First-principles data

HfVO<sub>4</sub> (space group I-4m2), spins ferromagnetic / DFT-PBEsol / magnetization M: 0.16 μB per atom
CoCu (space group R-3m) / DFT-r2SCAN / magnetization M: 0.90 μB per atom
ZnFe<sub>2</sub>HfO<sub>6</sub> (space group R3), +2.25% shear strain between [0001] and [11-20] / PBE0 / magnetization M: 0.00 μB per atom
FeNiBP (space group Pm), at 4 GPa / DFT-PBEsol / distance from phosphorus to the furthest atom in its first coordination sphere: 2.334 Å / volumetric change: -1.593 %
Sr3VMn2O9 (space group R-3m) / DFT-r2SCAN / highest spin moment of any atom: 3.240 Bohr magnetons
ZrTiS<sub>4</sub> (space group P-4m2) / DFT-r2SCAN / calculated bandgap energy: 0.48 eV
yttrium lutetium aluminum oxide YLuAl2O6 (space group I-42m, #121) / DFT-PBE / conduction-band effective mass: 0.67 mₑ
CdAgCu (space group Imma), +1% biaxial strain in the (010) plane / DFT-PBEsol / a: 5.008 Å / unit-cell parameter b: 5.461 Å / lattice constant c: 7.240 Å / calculated density: 9.523 g cm⁻³ / ⟨d<sub>NN</sub>⟩: 2.681 Å / shortest Cd–X distance (X in the first shell): 2.949 Å
YSc<sub>5</sub>N<sub>6</sub> (space group Pmmm), +0.8% biaxial strain in the (001) plane / DFT-r2SCAN / strain energy: 1.942 meV per atom / mean in-plane normal stress in the tension-positive convention: 3.575 GPa
Cd4S3Se (space group P3m1) / GLLB-SC / calculated smallest direct gap: 1.733 eV
BaSrZr<sub>2</sub>O<sub>6</sub> (space group Fm-3m) / TPSS (remark: doubtful) / m<sub>h</sub>* (harmonic average over directions): 1.246 mₑ
CdHgSSe (space group P3m1) / DFT-PBE / average volume per atom: 28.4 A^3/atom